DFT results

Within PBEsol on r²SCAN geometries, one impact of a neutral 50 eV Ar atom on initially bare TiN(100), after adding 8.4 Cl per nm² (normal incidence, aimed 0.1 Å from the highest atom (Cl), path passing 0.10 Å from Cl 2.2 Å above the top and 0.10 Å from Ti at the top, slab at 0 K, at peak force on the projectile) (remark: not checked against measurements; one trajectory, not a mean) is found to have a potential energy change ΔE$_{pot}$ from the resting slab and far-off projectile of 24.34 eV.
One impact of a neutral 25 eV Ar atom on low-cristobalite SiO$_2$(101) bearing 4.9 OCH$_3$/nm² (incident along the normal, aimed at a point 0.1 Å from the highest Si atom, on a line that passes 1.24 Å from H 1.9 Å above the top and 1.33 Å from C 0.8 Å above the top, slab at 0 K, at the moment of the greatest force on the projectile) was studied in r²SCAN+rVV10 on r²SCAN geometries (remark: not checked against measurements; one trajectory, not a mean), where its potential energy change ΔE$_{pot}$ from the resting slab and far-off projectile equals 6.81 eV.
Within r²SCAN+rVV10 on r²SCAN geometries, one impact of a neutral 50 eV Ar atom on bare W(110) (incident at 75° from the normal, on a line that passes 1.79 Å from W at the top and 1.24 Å from W at the top, slab at 0 K, at the moment of the greatest force on the projectile) (remark: not checked against measurements; one trajectory, not a mean) is found to have a potential energy change ΔE$_{pot}$ from the resting slab and far-off projectile of 2.88 eV.
One impact of a neutral 35 eV Ar atom on a-Si$_3$N$_4$ with F and NH after structural rearrangement (normal incidence, impact parameter 1.77 Å to H (0.7 Å above the top) and 1.30 Å to N (at the top), slab at 0 K, at the instant of peak force on the projectile) was studied in RPBE on r²SCAN geometries (remark: not checked against measurements; one trajectory, not a mean; a learned potential made the glass), where its potential energy change ΔE$_{pot}$ from the resting slab and far-off projectile equals 16.54 eV.
Within PBEsol on r²SCAN geometries, one impact of a neutral 35 eV Ar atom on clean Si(100)-p(2×2) asymmetric-dimer surface after addition of 10.2 Cl/nm² (θ$_i$ = 0°, aim point 0.1 Å off the centre of the largest gap between the top atoms, impact parameters 0.29 Å to Cl (1.1 Å below the top) and 0.60 Å to Si (3.0 Å below the top), T = 0 K, at the instant of maximum force on the projectile) (remark: not checked against measurements; one trajectory, not a mean) is found to have a potential energy change ΔE$_{pot}$ from the resting slab and far-off projectile of 17.20 eV.
One impact of a neutral 25 eV Xe atom on p(2×1)-O/Mo(110) with O at 0.5 ML in 3-fold hollow sites (along the surface normal, aiming point 0.1 Å from the uppermost Mo atom, trajectory missing O 1.1 Å above the top by 1.77 Å and O 1.1 Å above the top by 1.78 Å, 0 K slab, at the instant of maximum force on the projectile) was studied in RPBE on r²SCAN geometries (remark: not checked against measurements; one trajectory, not a mean), where its potential energy change ΔE$_{pot}$ from the resting slab and far-off projectile equals 13.66 eV.